compound; space group; system; lab value; theory; remark; result
KSbO3; R-3; -; -; HSE; -; lattice thermal conductivity along the most conductive direction at 300 K from the Boltzmann transport equation with HSE06 8.35 W/(m·K)
AuInO2; P63/mmc; -; -; HSE; -; lattice thermal conductivity along the most conductive direction at 300 K from the Boltzmann transport equation with HSE06 41.82 W/(m·K)
GaNbO4; C2/m; temperature: 300; -; HSE; -; "lattice thermal conductivity along the most conductive direction at 300 K from the Boltzmann transport equation with HSE06 10.67 W/(m·K); orientation-averaged phonon thermal conductivity at 300 K excluding phonon-isotope scattering (BTE with the HSE06 hybrid functional) 8.98 W/(m·K); relative weight of the four-phonon channel in the scattering of phonons that carry heat, from HSE06-based Boltzmann transport at 300 K 5.8 %; phonon mean free path at 50% cumulative lattice thermal conductivity at 300 K (BTE, HSE06) 54.0 nm; lattice thermal conductivity κa at 300 K (Boltzmann transport, HSE06 hybrid functional) 7.60 W/(m·K); HSE06 phonon thermal conductivity in the b direction at 300 K from Boltzmann transport theory 10.67 W/(m·K)"
ScGaN2; Pmc21; -; -; HSE; -; "lattice thermal conductivity along the most conductive direction at 300 K from the Boltzmann transport equation with HSE06 50.46 W/(m·K); HSE06 gain in phonon thermal conductivity at 300 K on removing isotope scattering 2.2 %"
kesterite Cu2ZnSnS4; -; temperature: 300; thermal conductivity = 4.72 W/(m K) (300 K); HSE; -; "lattice thermal conductivity along the most conductive direction at 300 K from the Boltzmann transport equation with HSE06 9.04 W/(m·K); orientation-averaged phonon thermal conductivity at 300 K excluding phonon-isotope scattering (BTE with the HSE06 hybrid functional) 8.65 W/(m·K); relative weight of the four-phonon channel in the scattering of phonons that carry heat, from HSE06-based Boltzmann transport at 300 K 17.4 %; phonon mean free path at 50% cumulative lattice thermal conductivity at 300 K (BTE, HSE06) 257.1 nm; lattice thermal conductivity κa at 300 K (Boltzmann transport, HSE06 hybrid functional) 8.35 W/(m·K); HSE06 phonon thermal conductivity in the b direction at 300 K from Boltzmann transport theory 8.35 W/(m·K)"
Mg4GeSi; R-3m; -; -; HSE; -; "lattice thermal conductivity along the most conductive direction at 300 K from the Boltzmann transport equation with HSE06 6.80 W/(m·K); HSE06 gain in phonon thermal conductivity at 300 K on removing isotope scattering 4.42 %"
AgPtAsS2; Cmc21; temperature: 300; -; HSE; -; "lattice thermal conductivity along the most conductive direction at 300 K from the Boltzmann transport equation with HSE06 3.11 W/(m·K); orientation-averaged phonon thermal conductivity at 300 K excluding phonon-isotope scattering (BTE with the HSE06 hybrid functional) 2.06 W/(m·K); relative weight of the four-phonon channel in the scattering of phonons that carry heat, from HSE06-based Boltzmann transport at 300 K 28.2 %; phonon mean free path at 50% cumulative lattice thermal conductivity at 300 K (BTE, HSE06) 12.6 nm; lattice thermal conductivity κa at 300 K (Boltzmann transport, HSE06 hybrid functional) 3.11 W/(m·K); HSE06 phonon thermal conductivity in the b direction at 300 K from Boltzmann transport theory 0.75 W/(m·K)"
Al2Te3; Cc; -; -; HSE; -; "lattice thermal conductivity along the most conductive direction at 300 K from the Boltzmann transport equation with HSE06 3.70 W/(m·K); HSE06 gain in phonon thermal conductivity at 300 K on removing isotope scattering 2.11 %"
Er2Te4O11; C2/c; temperature: 300; -; HSE; -; "lattice thermal conductivity along the most conductive direction at 300 K from the Boltzmann transport equation with HSE06 2.82 W/(m·K); orientation-averaged phonon thermal conductivity at 300 K excluding phonon-isotope scattering (BTE with the HSE06 hybrid functional) 1.93 W/(m·K); relative weight of the four-phonon channel in the scattering of phonons that carry heat, from HSE06-based Boltzmann transport at 300 K 9.8 %; phonon mean free path at 50% cumulative lattice thermal conductivity at 300 K (BTE, HSE06) 22.2 nm; lattice thermal conductivity κa at 300 K (Boltzmann transport, HSE06 hybrid functional) 2.44 W/(m·K); HSE06 phonon thermal conductivity in the b direction at 300 K from Boltzmann transport theory 2.02 W/(m·K)"
Li4Fe(As3O9)2·4H2O; P-1; temperature: 300; -; HSE; without scattering by spins; "lattice thermal conductivity along the most conductive direction at 300 K from the Boltzmann transport equation with HSE06 1.26 W/(m·K); orientation-averaged phonon thermal conductivity at 300 K excluding phonon-isotope scattering (BTE with the HSE06 hybrid functional) 1.14 W/(m·K); lattice thermal conductivity κa at 300 K (Boltzmann transport, HSE06 hybrid functional) 1.07 W/(m·K); HSE06 phonon thermal conductivity in the b direction at 300 K from Boltzmann transport theory 1.20 W/(m·K); HSE06 κph(300 K) along the crystallographic c axis from the Peierls–Boltzmann equation 1.11 W/(m·K)"
MgZrO3; R3c; -; -; HSE; -; lattice thermal conductivity along the most conductive direction at 300 K from the Boltzmann transport equation with HSE06 11.12 W/(m·K)
La2Sn2O7 pyrochlore; -; temperature: 300, grain: 20; -; HSE; -; "lattice thermal conductivity along the most conductive direction at 300 K from the Boltzmann transport equation with HSE06 6.55 W/(m·K); orientation-averaged phonon thermal conductivity at 300 K excluding phonon-isotope scattering (BTE with the HSE06 hybrid functional) 6.57 W/(m·K); relative weight of the four-phonon channel in the scattering of phonons that carry heat, from HSE06-based Boltzmann transport at 300 K 6.0 %; phonon mean free path at 50% cumulative lattice thermal conductivity at 300 K (BTE, HSE06) 115.6 nm; lattice thermal conductivity κa at 300 K (Boltzmann transport, HSE06 hybrid functional) 6.55 W/(m·K); HSE06 phonon thermal conductivity in the b direction at 300 K from Boltzmann transport theory 6.55 W/(m·K)"